Simulation summary

Q: What does HSE06 hybrid DFT give for a complex of a substitutional titanium impurity at the hafnium site and an interstitial hydrogen atom in hafnium zirconate (space group #7) (polar orthorhombic phase, Hf and Zr in alternate (001) planes, charge -2, spin 1/2, about C1 symmetry, nucleus: Zr with 7 O at 2.05 to 2.25 Å, 3.42 Å from the atom with the most spin) (remark: hardly checked against measurements for such a metal; the isotropic part is numerically unsure by about 3 MHz; the isotropic part lacks core polarization)?
A: The a_iso(⁹¹Zr) is -3.96 MHz.

Task: estimate the PBEsol on HSE06 geometries result for Cl on O's site next to La on Zr's site in monoclinic ZrO2 (space group P21/c) (charge +1, spin 1/2, on the O site with 3 Zr at a mean 2.09 Å, about C1 symmetry, nucleus: Zr with 7 O at 2.06 to 2.26 Å, 2.26 Å from the atom with the most spin) (remark: this charge is never the stable one; the isotropic part is numerically unsure by about 3 MHz; the isotropic part lacks core polarization).
Answer: a_iso(⁹¹Zr) 5.36 MHz